Calculated properties

beta-Ga2O3 (C2/m), S on O's site next to Sn on Ga's site
functional: HSE06
pair binding energy (Fermi energy at mid-gap, positive if bound): -0.18 eV
pair binding energy (Fermi energy at the conduction band edge, positive if bound): -0.18 eV
pair binding energy (neutral defects, positive if bound): -0.18 eV

zinc-blende GaAs (F-43m), C on As's site next to Zn on Ga's site
functional: HSE06
pair binding energy (C_As^- + Zn_Ga^- → (C_As–Zn_Ga)^2-, positive if bound): -0.39 eV

diamond cubic Si (Fd-3m), complex formed by a F interstitial defect and a substitutional As dopant
functional: r2SCAN
pair binding energy (As_Si^+ + F_i^+ → (As_Si–F_i)^2+, positive if bound): -0.31 eV
pair binding energy (As_Si^+ + F_i^- → (As_Si–F_i)^0, positive if bound): 0.76 eV

monoclinic HfO2 (P21/c), Al on Hf's site next to F on O's site
functional: HSE06
remark: the host may rearrange around Al_Hf–F_O(+2); the host may rearrange around Al_Hf(+1)
pair binding energy (Al_Hf^+ + F_O^+ → (Al_Hf–F_O)^2+, positive if bound): -0.03 eV

wurtzite GaN, complex formed by Sc incorporated on the Ga sublattice and P incorporated on the N sublattice
functional: HSE06
pair binding energy (Fermi energy at mid-gap, positive if bound): -0.27 eV
pair binding energy (Fermi energy at the conduction band edge, positive if bound): -0.27 eV
pair binding energy (neutral defects, positive if bound): -0.27 eV

InGaZnO4 (indium gallium zinc oxide) (P2/m), complex formed by Si incorporated on the Ga sublattice and Al incorporated on the Ga sublattice, chemically ordered alloy
functional: PBE0
pair binding energy (Al_Ga^0 + Si_Ga^+ → (Al_Ga–Si_Ga)^+, positive if bound): 0.04 eV

4H-SiC (P6_3mc), complex formed by a vacant Si site and P incorporated on the Si sublattice
functional: HSE06
remark: P_Si–v_Si can rearrange into a lower defect; v_Si(-4) may not be converged; v_Si can rearrange into a lower defect
pair binding energy (Fermi energy at the conduction band edge, positive if bound): 2.01 eV

α-Al2O3, complex formed by N incorporated on the O sublattice and C incorporated on the Al sublattice
functional: r2SCAN
remark: C_Al–N_O(+4) has rearranged away from the named sites
pair binding energy (C_Al^+ + N_O^3+ → (C_Al–N_O)^4+, positive if bound): 2.63 eV